## K₁₂PaO₇ (space group No. 148)
r2SCAN+rVV10 results
per-atom electron population of the occupied K(3p) states: 5.9
barycentre of the filled part of the K 3p band referenced to the Fermi energy: -14.83 eV
per-atom electron population of the occupied Pa(6d) states: 1.7
barycentre of the filled part of the Pa 6d band referenced to the Fermi energy: -3.44 eV
per-atom electron population of the occupied Pa(5f) states: 1.5
barycentre of the filled part of the Pa 5f band referenced to the Fermi energy: -2.47 eV

## Rh₂Pd₃Pt₂ (space group No. 2)
r²SCAN results
per-atom electron population of the occupied Rh(4d) states: 8.1
barycentre of the filled part of the Rh 4d band referenced to the Fermi energy: -2.61 eV
per-atom electron population of the occupied Pd(4d) states: 9.2
barycentre of the filled part of the Pd 4d band referenced to the Fermi energy: -2.94 eV
per-atom electron population of the occupied Pt(5d) states: 8.9
barycentre of the filled part of the Pt 5d band referenced to the Fermi energy: -3.33 eV